r²SCAN+rVV10 run on MgSiO3 (amorphous), reaction Si-O + H2 → Si-H + H-O of one molecule with one Si-O bond, at one 1.65 Å bond picked for a low transition state, with the attacked Si bonded to 4 O, and the leaving O to 1 Si and 2 Mg at angles of 93° and 113° to the bond, at the transition state (remark: a learned potential made the glass; other bonds change too; the highest of 2 saddles) finished: distance of the departing oxygen atom from the attacked silicon atom = 1.89 Å, distance between the attacked Si and the attacking H of the molecule = 1.61 Å, attacking hydrogen–transferred hydrogen separation = 1.88 Å, O(leaving)–H(transferred) distance = 0.97 Å
r²SCAN+rVV10 run on Si4O5N2 (amorphous), reaction Si-O + HCl → Si-Cl + H-O of one molecule with one Si-O bond, at one 1.63 Å bond picked for a low transition state, with the attacked Si bonded to 3 O and 1 N, and the leaving O to 2 Si at an angle of 131° to the bond, with the molecule beside it, before it reacts (remark: a learned potential made the glass) finished: distance of the departing oxygen atom from the attacked silicon atom = 1.63 Å, Si(attacked)–Cl(molecule) distance = 3.74 Å, distance of the transferred hydrogen atom from the molecule's chlorine atom = 1.30 Å, O(leaving)–H(transferred) distance = 3.44 Å
r²SCAN+rVV10 run on borosilicate glass with four B to 15 Si (modelled as Si30B8O72), reaction Si-O + NH3 → Si-NH2 + H-O of one molecule with one Si-O bond, at one 1.62 Å bond picked for a low transition state, with the attacked Si bonded to 4 O, and the leaving O to 1 B and 1 Si at an angle of 126° to the bond, at the transition state (remark: the glass is a bond-switching model; the highest of 2 saddles; a higher saddle may lie on the way) finished: distance of the departing oxygen atom from the attacked silicon atom = 3.36 Å, Si(attacked)–N(molecule) distance = 1.71 Å, distance of the transferred hydrogen atom from the molecule's nitrogen atom = 1.53 Å, O(leaving)–H(transferred) distance = 1.04 Å